Computed values

1. MgAl₂O₄ spinel, C substitutional on Mg (C_{Mg}): r2SCAN distance from the C atom to its nearest neighbour, O (charge +2) 1.31 Å, displacement of the C atom from the lattice site (charge +2) 0.64 Å, distance from the C atom to its nearest neighbour, O (charge 0) 1.37 Å, displacement of the C atom from the lattice site (charge 0) 1.23 Å, distance from the C atom to its nearest neighbour, O (charge -1) 1.23 Å, displacement of the C atom from the lattice site (charge -1) 1.48 Å